Computed values

We ran PBE on NaVO2 (C2/m) and found that its volume is 10.6 Å³ per atom.

We ran PET-OMAD-S (machine-learned potential) on MoGaAs (I4mm) (remark: without LO-TO splitting) and found that its highest zone-center phonon frequency is 246 cm⁻¹.

We ran GW (G0W0 from PBEsol) on trilithium arsenide (Li3As) (Fm-3m) and found that its calculated band gap is 1.86 eV.

We ran PBE+U on RbFeAsO4 (Pna21) and found that its lattice constant a is 9.290 Å, its lattice constant b is 9.681 Å and its lattice constant c is 5.683 Å.